Hf1 Ni4 P2 (P4₂/mnm, no. 136), (001)-oriented surface, 3.5 Å thick; HSE06 (remark: doubtful); EA 4.6 eV
Bi1 Br6 Cs1 Ge1 (P312, no. 149), (112̄0)-oriented surface, 14.5 Å thick; HSE06; EA 3.4 eV
In1 Li2 Sb1 Se4 (I4̄m2, no. 119), (100)-oriented surface, 8.4 Å thick; HSE06 (remark: doubtful: this k-mesh is coarse for a metal); EA 4.5 eV
ordered BeHg₀.₅Zn₀.₅Se₂ (Cm, no. 8), (010)-oriented surface, 3.9 Å thick; HSE06; EA 3.2 eV
YScCS (R3m), (11-20) surface, 3.6 Å film; WC; EA 1.9 eV
magnesium telluride (P4₂/mnm, no. 136), (100)-oriented surface, 3.9 Å thick; HSEsol; EA 2.8 eV
Pb3SeTe2 (Pmmn), (010) surface, 9.5 Å film; rSCAN; EA 3.7 eV
Cd5 Mg1 Te6 (Cm, no. 8), (010)-oriented surface, 13.7 Å thick; r²SCAN; EA 3.8 eV
ordered Cd₀.₇₅Zn₀.₂₅S (R3m, no. 160), (112̄0)-oriented surface, 6.0 Å thick; HISS; EA 3.6 eV
Sc3BiS6 (P21/m), (010) surface, 5.6 Å film; HSE06; EA 4.2 eV
PbCdI4 (C2/m), sheet, 2 layers; rVV10; EA 4.3 eV
As1 B4 P2 Sb1 (R3m, no. 160), (112̄0)-oriented surface, 8.4 Å thick; PBEsol; EA 4.9 eV
barium magnesium tetrafluoride (Cmcm, no. 63), (010)-oriented surface, 14.4 Å thick; PBEsol; EA 1.6 eV
Ag1 Au1 K2 O4 (Amm2, no. 38), (010)-oriented surface, 4.3 Å thick; HSEsol; EA 2.2 eV
C1 Sc1 Se1 Y1 (R3m, no. 160), (112̄0)-oriented surface, 7.1 Å thick; r2SCAN+rVV10; EA 2.7 eV
AuGaSe2 (Pna21), (010) surface, 8.5 Å film; r²SCAN; EA 3.7 eV
Ba1 Br1 P1 Sr1 (R3m, no. 160), (112̄0)-oriented surface, 9.0 Å thick; PBEsol; EA 2.0 eV
Cd1 Hg2 Se4 Sn1 (Pmn2₁, no. 31), (010)-oriented surface, 15.0 Å thick; PBEsol; EA 3.9 eV
zircon-type cerium(IV) orthosilicate, (110)-oriented surface, 4.9 Å thick; mTASK; EA 5.2 eV
silver tetrachloroaurate, neutral chlorine vacancy (1-fold site) in a sheet, 36-atom supercell; HSE06; EA 5.8 eV
gallium(III) arsenide (P4₂/mnm, no. 136), (100)-oriented surface, 13.8 Å thick; SCAN+rVV10; EA 4.1 eV [expt.: GaAs (F-43m): electron affinity 4 eV (single crystal, (100) face, photoemission yield spectroscopy)]
As1 Ca2 H1 (P4/nmm, no. 129), (100)-oriented surface, 8.7 Å thick; PBEsol+D4+SOC; EA 1.7 eV
ordered Ga₀.₂Al₀.₈As₀.₆Sb₀.₄ (I4̄m2, no. 119), (100)-oriented surface, 8.3 Å thick; PBEsol; EA 4.2 eV
Sc1 Te4 (P4/mcc, no. 124), (100)-oriented surface, 12.6 Å thick; HISS+SOC; EA 4.7 eV
Al2 O6 Pb1 Zr1 (P3̄m1, no. 164), (112̄0)-oriented surface, 3.4 Å thick; PBEsol; EA 2.7 eV
BaZnSe2 (Pnma), (001) surface, 15.2 Å film; r²SCAN; EA 3.1 eV
ordered SnS₀.₅Se₁.₅ (Pmn2₁, no. 31), two-dimensional structure, layer number N = 1; HSEsol (remark: doubtful); EA 5.1 eV
Sc2Bi2Sb2Te9, neutral Te vacancy (site 3 of 9) in a sheet, 30-atom cell; r²SCAN (remark: doubtful); EA 4.6 eV
silicon diarsenide, two-dimensional structure; PBEsol+D3; EA 4.0 eV
Hf1 Sr2 Te4 (Pbam, no. 55), (010)-oriented surface, 6.6 Å thick; r²SCAN; EA 3.7 eV
ordered HfSe₁.₂₅Te₀.₇₅ (Pm, no. 6), two-dimensional structure, layer number N = 1; r2SCAN+D3(BJ); EA 4.9 eV
ordered In₀.₈₇₅Ga₀.₁₂₅Se, two-dimensional structure; LDA (remark: doubtful); EA 4.7 eV